DFT results

compound; symmetry; case; functional; V/N [Å3/atom]
orthorhombic MgZnCu; Imma, No. 74; +1.2% [100] uniaxial strain; LDA; 14.1
rhombohedral Ge5SeTe4; R3m, No. 160; -; PET-OMAD-S (machine-learned potential); 28.0
rhombohedral Ta4CN3; R-3m, No. 166; pressure: 5 GPa; CHGNet 0.3.0 (machine-learned potential); 10.8
monoclinic HfTiV2O8; Cm, No. 8; +2.4% biaxial strain parallel to (010); PET-OMat-S (machine-learned potential); 12.8
tetragonal SiGe; I-4m2, No. 119; -; r²SCAN; 21.4
Sn2SSe; R-3m; -; GGA-PBE; 26.4
PdO2; I41/amd; -0.5% uniaxial strain along [001]; GGA-PBE; 12.8
tetragonal ZrNbN2; I41/amd, No. 141; -; GGA-PBE; 11.4